Calculated properties

formula & symmetry & functional & remark & net magnetization [μB/atom] \\
\hline
Cu3AsSe2S2 & C2 & DFT-r2SCAN & - & 0.00 \\
Rh4ZnGa2Bi & I4/mmm & DFT-r2SCAN & - & 0.00 \\
KBaPtInTe4 & I4/mcm & r2SCANh & - & 0.00 \\
GaCrO4 & Cmcm & r2SCAN+U & - & 0.00 \\
Co10Ni3Si30 & R-3m & DFT-r2SCAN & - & 0.00 \\
Li5AlTe4 & Pmmn & optB86b-vdW & - & 0.00 \\
Bi2Sc2Hf2N3 & P-3m1 & DFT-r2SCAN & - & 0.00 \\
Ca7Cu16NiO32 & P2 & HSEsol & the magnetic order is undecided & 0.04 \\
RbMg2AsI2 & P-4m2 & r2SCAN+rVV10 & - & 0.00 \\
RbHf5N6 & P-3m1 & DFT-r2SCAN & - & 0.00 \\
Ag4Ru4O13 & F-43m & DFT-r2SCAN & - & 0.19 \\
W8Ir2PtC7 & P-6m2 & DFT-r2SCAN & - & 0.00 \\
Y2ZnSe4 spinel & - & DFT-r2SCAN & - & 0.00 \\
Na7EuBe8SiO4(AsO4)7 & P1 & DFT-r2SCAN & the magnetic order is undecided & 0.12 \\
Mg27Te23S4 & F-43m & r2SCAN+rVV10 & - & 0.00 \\
CsLiB2C14 & Pmmm & DFT (LDA) & - & 0.00 \\
Nb2Pt3S8 & Pbam & r2SCAN+rVV10 & - & 0.00 \\
ZnBeSe2 & Pmn2_1 & r2SCAN+rVV10 & - & 0.00 \\
RbBiO3 & Pnma & DFT-r2SCAN & - & 0.00 \\
ZnTaNbO6 & P2_12_12 & DFT-r2SCAN & - & 0.00 \\
Y2PdSe & Cmcm & DFT-r2SCAN & - & 0.00 \\
Ag2Cd7S8 & I-4m2 & r2SCAN+rVV10 & - & 0.00 \\
Th5N4H8 & R-3m & DFT-r2SCAN & - & 0.00 \\
Y2CdWO7 & Cmcm & DFT-r2SCAN & - & 0.00 \\
Zr2Ni5Rh & Amm2 & DFT-r2SCAN & the magnetic order is undecided & 0.06 \\
OsIr2 & P4/mmm & r2SCAN+rVV10 & - & 0.00 \\
MoN2 & Fd-3m & r2SCAN+rVV10 & - & 0.00 \\
Ba4La6Si6O25 & Pm & DFT-r2SCAN & - & 0.00 \\
CsTa6Si6N15F & P-6 & DFT-r2SCAN & - & 0.07 \\
Ra2B2O5 & P2_1/c & DFT-r2SCAN & - & 0.00 \\
KCa5Sb3 & P4/nmm & r2SCAN+rVV10 & - & 0.00 \\
Cs2KYH6 & P4/mmm & DFT-r2SCAN & - & 0.00 \\